First-principles data

1. ordered ZnSe0.5Te0.5 (P3m1): Stillinger-Weber (force field) K0 78 GPa
2. tetragonal lanthanum carbide (I4/mmm), +1.6% strain applied along the [001] axis: DFT-PBEsol lowest optical-branch frequency at the BZ center (negative for an imaginary mode) 295.9 cm-1